Simulation summary

Crystal & System & Functional & Remark & EB(Ni 2p3/2) (EF = 0, calibrated to one experimental line) [eV] \\
\hline
bare NiSi(010), in the setting Pnma, whose b is the shortest axis & surface Ni atom (bonded to 5 Si, and to Al of the adsorbate; 0.2 Å below the adsorbate-free surface's top heavy atom) beside intact adsorbed AlMe2(OiPr), coverage 0.44 per nm² & r2SCAN ΔSCF on r2SCAN+rVV10 geometries & its lab check passed, but had no case like this; the thin slab distorts; the surface is metastable, as it has a lower form; its calibration, in a metal, may not carry over; at best metastable, as a reacted form is lower & 853.48 \\